{"compound": "Sr5MgO6", "space_group": "C2/m", "system": "(100) biaxial strain, ε = +2%", "method": "DFT (r2SCAN)", "largest Sr–ligand distance in the first coordination shell [angstrom]": 2.721, "perpendicular strain ε⊥ along the (100) normal [%]": -1.325}
{"compound": "SrIn2O4", "space_group": "Pnma", "method": "DFT (r2SCAN)", "largest Sr–ligand distance in the first coordination shell [angstrom]": 2.742}
{"compound": "Sr3Al2As4", "space_group": "C2/c", "system": "at 1.5 GPa", "method": "DFT (r2SCAN)", "largest Sr–ligand distance in the first coordination shell [angstrom]": 3.951, "relative change in volume ΔV/V0 [%]": -2.844}
{"compound": "BaSrMgAs2", "space_group": "Cmc21", "system": "at p = 2 GPa", "method": "DFT (r2SCAN)", "largest Sr–ligand distance in the first coordination shell [angstrom]": 3.318, "relative change in volume ΔV/V0 [%]": -4.591}
{"compound": "ordered Sr0.25Ca0.75Te0.5S0.5", "space_group": "Cmmm", "system": "(001) biaxial strain, ε = -0.75%", "method": "DFT (r2SCAN)", "largest Sr–ligand distance in the first coordination shell [angstrom]": 3.149, "perpendicular strain ε⊥ along the (001) normal [%]": 0.454}